2H-Au, strained +3.6% in shear between [1-100] and [0001] | EAM (force field) | energy relative to the unstrained structure: 1.426 meV atom⁻¹ | shearing stress (τ): 0.756 GPa